First-principles data

Q: What does RPBE//rev-vdW-DF2 give for the reaction (CH3)2NNH2* → N(CH3)2* + NH2* on Rh(111) precovered with 1.9 acac per nm² (1.57 nm² cell, acac: acetylacetonate) (remark: the clean surface's cell may differ in width)?
A: The energy of the transition state less that on the clean surface, both relative to the gas is 0.49 eV.

Q: What does RPBE//rev-vdW-DF2 give for the reaction Ir(C2H4)2(Cp)* → Ir(C2H4)(Cp)* + C2H4* on Ir(211) precovered with 4.4 CO per nm² (1.82 nm² cell) (remark: the barrier may be far too high, as the path may not begin at the reactant's lowest pose; the clean surface was searched harder than the layer; the clean surface's cell may differ in width; the clean surface's value is doubtful)?
A: The energy of the transition state less that on the clean surface, both relative to the gas is 2.84 eV.

Task: estimate the optB88-vdW//rev-vdW-DF2 result for the reaction (CH3)2NNH2* → N(CH3)2* + NH2* on Mo(110) precovered with 1.1 PhMe per nm² (1.75 nm² cell) (remark: the same calculation in rev-vdW-DF2 missed its lab check on clean surfaces' barriers; the clean surface's cell may differ in width).
Answer: energy of the transition state less that on the clean surface, both relative to the gas 0.20 eV